DFT results

Task: estimate the DFT-r2SCAN result for CaInNbO5 in C2/c.
Answer: gap slope with pressure 27.9 meV/GPa, calculated gap slope with log volume -3.64 eV, calculated least direct gap slope with log volume -3.68 eV and hydrostatic bulk modulus 131 GPa

Task: estimate the DFT-r2SCAN result for FeNi5Pt2 in I4/mmm, #139.
Answer: states at the Fermi level 0.80 per eV per atom